DFT results

We ran PET-OMAD-S (machine-learned potential) on Hf4Ti3CN6 (R3m) and found that its E_f is -1.81 eV atom⁻¹. When Li3NbO4 (I-43m, cubic) is calculated with revTPSS (remark: doubtful: it includes the strain energy of another functional's geometry), the E_f is -2.35 eV atom⁻¹. We ran r²SCAN+rVV10 on Zr3Zn3N (Fd-3m, cubic) and found that its E_f is -0.88 eV atom⁻¹. When TiPt2Cu (P4/mmm, tetragonal) is calculated with LDA (remark: doubtful: it includes the strain energy of another functional's geometry), the E_f is -0.69 eV atom⁻¹. When La2CoRhO6 (R-3, rhombohedral) is calculated with r²SCAN, the E_f is -2.44 eV atom⁻¹. When Os4Sb4Te3S (P1, triclinic) is calculated with GGA-PBEsol (remark: doubtful: two programs disagree under PBEsol), the E_f is -0.12 eV atom⁻¹. We ran r²SCAN on Pd2Sn4Sb (R-3m, rhombohedral) and found that its E_f is -0.22 eV atom⁻¹. We ran HSE06 on Ag9Cu (Pmmm, orthorhombic) (remark: doubtful: it includes the strain energy of another functional's geometry) and found that its E_f is 0.03 eV atom⁻¹. When TiW7O16 (P1, triclinic) is calculated with GGA-PBEsol, the E_f is -1.91 eV atom⁻¹. When UCrO4 (P2_1/c, monoclinic) is calculated with HSE06 (remark: doubtful: it includes the strain energy of another functional's geometry), the E_f is -3.01 eV atom⁻¹. We ran r²SCAN on CrRu6Pd2 (Immm, orthorhombic) (remark: doubtful: it includes the strain energy of another functional's geometry) and found that its E_f is 0.16 eV atom⁻¹. We ran PET-OMat-S (machine-learned potential) on HfTiN2Se (C2/m, monoclinic) and found that its E_f is -1.49 eV atom⁻¹. When Sn5SSe4 (C2/m) is calculated with MS2 (remark: doubtful: it includes the strain energy of another functional's geometry), the E_f is -0.40 eV atom⁻¹. We ran r²SCAN on PdTl2BrCl5 (I4mm) and found that its E_f is -0.89 eV atom⁻¹. When Hg2Zn3CdS2Se4 (P1, triclinic) is calculated with SG4, the E_f is -0.46 eV atom⁻¹. When Ti6Pt7Al16 (Fm-3m, cubic) is calculated with rMS-RPBEl (remark: doubtful: it includes the strain energy of another functional's geometry), the E_f is -0.87 eV atom⁻¹.